First-principles data

## GaIn$_{3}$Se$_{3}$S, two-dimensional structure, biaxial strain ε$_{∥}$ = -1.5%
DFT (PBEsol) results
effective mass of electrons: 0.19 m_0